Calculations on Mg-on-Ga substitution close to the interface of a pseudomorphic Al0.25Ga0.75N layer on GaN(0001) (depth 3.7 Å in the GaN, Ga-polar (0001) face against Al0.25Ga0.75N, interface 1) with HSE06 (remark: one site in one model; this method missed its lab check) yield an E(0/-1) − E_V, with E_V of GaN of 0.08 eV. With HSE06, we obtain for the V_Ga-H complex near the interface of Al2SiO5 on GaN(0001) (depth 3.5 Å in the GaN, Ga-polar (0001) face against Al2SiO5, interface 1) (remark: one site in one model; a metastable level; a broken-symmetry spin state; this method missed its lab check) an E(+1/0) − E_V, with E_V of GaN of 0.70 eV. With r2SCAN, we obtain for a Ga dangling bond with three N back-bonds plus an added Cl atom near the interface between SiO2 and the polar faces of GaN (depth 0.6 Å in the GaN, Ga-polar (0001) face against SiO2, interface 1) (remark: one site in one model; one charge is only metastable; a lower structure may be missing; the passivant also bonds to other atoms; the passivant doesn't stay bonded at the defect; the defect moves or rebonds away from this site; the same calculation in HSE06 missed its lab check) an E(+2/0) − E_V, with E_V of GaN of -0.63 eV and an E(+1/0) − E_V, with E_V of GaN of -0.51 eV. Calculations on C on N's site near the interface of Al2O3 on GaN(0001) (6.1 Å into the GaN from interface 2, the N face, (000-1), of GaN against Al2O3) with r2SCAN (remark: one site in one model; the same calculation in HSE06 missed its lab check) yield an E(0/-1) − E_V, with E_V of GaN of 0.43 eV. With HSE06, we obtain for an H interstitial defect near the Si3N4–GaN(1-100) interface (1.3 Å inside a-Si3N4 from interface 2, coordinated by 1 N (q = +1) or 1 Si (q = -1)) (remark: one site in one model; a metastable level; the H stays a proton, with its electrons on the stack's own atoms; this method missed its lab check) an E(0/-1) − E_V, with E_V of GaN of 2.43 eV, an E_C − E_t (0/-1, GaN) of 0.78 eV, a 0/-1 CTL referenced to the VBM of amorphous Si3N4 of 1.44 eV and a trap level (0/-1) below E_C of a-Si3N4 of 3.00 eV. With HSE06, we obtain for a V_O–2H complex near the HfO2/GaN(0001) interface (Ga-face (0001) GaN/a-HfO2 interface 1, 0.8 Å into the HfO2) (remark: one site in one model; includes a wider rearrangement of the stack; this method missed its lab check) an E(+2/0) − E_V, with E_V of GaN of 2.61 eV.